DFT results

Compound  Case  Method  Remark  Effective correlation energy U (charge -2) [eV]
amorphous tantalum-oxygen (28.6 at.% Ta and 71.4 at.% O)  substitutional Ni on the Ta site, site-averaged  HSE06 hybrid DFT  this method failed its lab check; a learned potential made the glass; only 1 of 6 sites gave a value  0.76